Simulation summary

| formula | case | functional | remark | result |
|---|---|---|---|---|
| SiH$_3$Cl on Ni/Si-terminated NiSi(111) with 1.9 dmap nm⁻² preadsorbed | 1.54 nm² cell, dmap: 1-dimethylamino-2-propoxide | rev-vdW-DF2 | the layer has a lower arrangement that the search missed | shortest bond from adsorbate Si to surface Si 2.41 Å; d$_{min}$(Si–Ni), adsorbate Si to surface Ni 2.71 Å; d$_{min}$(H–Ni), adsorbate H to surface Ni 1.65 Å; maximum Si–H bond distance in the adsorbate 1.59 Å; Si–Cl bond length in the adsorbate 2.45 Å |
| SiHCl$_2$ on Si-precovered (8.9 nm⁻²), Si-terminated Mo$_3$Si(110) | 1.35 nm² cell | rev-vdW-DF2 | - | shortest bond from adsorbate Si to surface Si 2.34 Å; maximum Cl–Si bond distance in the adsorbate 2.07 Å; Si–H bond length in the adsorbate 1.49 Å |